| compound | symmetry | experiment | functional | result |
|---|---|---|---|---|
| AsHgO3 (10-11) surface | No. 162 | - | HSE06, with the vacuum from r²SCAN+rVV10 | HSE06 ionization potential 7.68 eV; EA (HSE06, most stable surface) 5.09 eV |
| C11b rhenium disilicide | - | formation enthalpy -90.4 kJ/mol (tetragonal, 298 K, uncertainty 31.4 kJ/mol) | DFT (r2SCAN) | ΔEf -0.14 eV/atom |